OH-terminated α-cristobalite SiO2(101) bearing 4.9 single Si–OH groups per square nanometer, reacted Hf(NEtMe)4 (turned into C12H34HfN4 (with H2 from the slab, on O)), coverage = 0.61/nm2 by r2SCAN on r2SCAN+rVV10 geometries (remark: other products may be lower) => adsorbate-induced vacuum level shift relative to the adsorbate-free surface -1.44 eV
amorphous-phase InGaZnO4, In atom (bonded to 6 O; to 5 O without the defect; 2.65 Å from the defect) at an O vacancy holding two H (charge +2; as one H on metal and a hydroxyl; the missing O was bonded to 2 Ga and 1 Zn; nearest metals Ga at 1.8 Å, Ga at 1.9 Å, Zn at 2.5 Å, Zn at 3.9 Å and Ga at 3.9 Å) by HSE06 on r2SCAN geometries (remark: such values missed their lab check, which had only other elements; a learned potential made the glass) => C_Q (e²qQ/h) of ¹¹⁵In 361 MHz